Calculated properties

clean (001) surface of monoclinic HfO2, ordered monolayer of the thiol C6H6S (R-SH → RS* + H*, R = phenyl, H* on a surface anion), grafting density 2.53 molecules/nm², 2 per simulation cell
functional: optB88-vdW on rev-vdW-DF2 geometries
remark: this kind of calculation missed its lab check; such changes were mostly too negative; includes a rearrangement of the surface
work function change upon coating (vacuum level shift, no band bending): -0.71 eV

bare Cu(111), ordered monolayer of the carboxylic acid C12H25NO2 (R-COOH → RCOO* + ½ H2, R = 11-aminoundecyl), 5.21 molecules per nm², 2 per cell
functional: optB88-vdW on rev-vdW-DF2 geometries
remark: this kind of calculation missed its lab check; such changes were mostly too negative; noisy by about 0.05 eV
ΔWF upon coating: -0.56 eV

adsorbate-free Mo(110) surface, ordered monolayer of the carboxylic acid C19H38O2 (R-COOH → RCOO* + ½ H2, R = octadecyl), grafting density 4.09 molecules/nm², 2 per simulation cell
functional: BEEF-vdW on rev-vdW-DF2 geometries
remark: this kind of calculation missed its lab check; such changes were mostly too negative; a carboxylate has bent over, and binds through its carbon too
ΔWF upon coating: -0.72 eV

adsorbate-free Au(111) surface, ordered monolayer of the phosphonic acid C12H27O3P (R-PO(OH)2 → RPO3* + H2, R = dodecyl), grafting density 3.92 molecules/nm², 2 per simulation cell
functional: optB88-vdW on rev-vdW-DF2 geometries
remark: this kind of calculation missed its lab check; such changes were mostly too negative; noisy by about 0.05 eV; without the herringbone reconstruction
ΔWF upon coating: 0.08 eV

bare Cu2O(111), ordered monolayer of the phosphonic acid C2H7O3P (R-PO(OH)2 → RPO3H* + H*, R = ethyl, H* on a surface anion), 3.23 molecules per nm², 1 per cell
functional: r2SCAN+rVV10 on rev-vdW-DF2 geometries
remark: this kind of calculation missed its lab check; such changes were mostly too negative; a non-stoichiometric surface may be more stable; includes a rearrangement of the surface
work function change upon coating (vacuum level shift, no band bending): -1.01 eV

adsorbate-free W(110) surface, ordered monolayer of the amine C4H11N (R-NH2 → RNH2*, R = butyl), grafting density 4.04 molecules/nm², 2 per simulation cell
functional: rev-vdW-DF2
remark: this kind of calculation missed its lab check; such changes were mostly too negative
ΔWF upon coating: -2.71 eV

clean anatase TiO2(101) surface, ordered monolayer of the phosphonic acid C18H39O3P (R-PO(OH)2 → RPO3H* + H*, R = octadecyl, H* on a surface anion), grafting density 2.58 molecules/nm², 1 per simulation cell
functional: rev-vdW-DF2
remark: this kind of calculation missed its lab check; such changes were mostly too negative
work function change upon coating (vacuum level shift, no band bending): -1.35 eV

pristine (0001) face of the α polymorph of Al2O3, ordered monolayer of the alcohol C12H26O (R-OH → RO* + H*, R = dodecyl, H* on a surface anion), grafting density 2.56 molecules/nm², 1 per simulation cell
functional: optB88-vdW on rev-vdW-DF2 geometries
remark: this kind of calculation missed its lab check; such changes were mostly too negative
work function change upon coating (vacuum level shift, no band bending): 0.83 eV

adsorbate-free Ru(0001) surface, ordered monolayer of the carboxylic acid C5H10O2 (R-COOH → RCOO* + ½ H2, R = butyl), grafting density 4.54 molecules/nm², 2 per simulation cell
functional: BEEF-vdW on rev-vdW-DF2 geometries
remark: this kind of calculation missed its lab check; such changes were mostly too negative
ΔWF upon coating: -1.41 eV

bare (100) surface of TiN, ordered monolayer of the phosphonic acid C4H11O3P (R-PO(OH)2 → RPO3H* + ½ H2, R = butyl), grafting density 3.74 molecules/nm², 1 per simulation cell
functional: rev-vdW-DF2
remark: this kind of calculation missed its lab check; such changes were mostly too negative
ΔWF upon coating: 0.42 eV

bare monoclinic ZrO2(-111), ordered monolayer of the phosphonic acid C2H7O3P (R-PO(OH)2 → RPO3H* + H*, R = ethyl, H* on a surface anion), 2.25 molecules per nm², 1 per cell
functional: rev-vdW-DF2
remark: this kind of calculation missed its lab check; such changes were mostly too negative; protons moved, so the layer isn't quite the equation's product
work function change upon coating (vacuum level shift, no band bending): -1.19 eV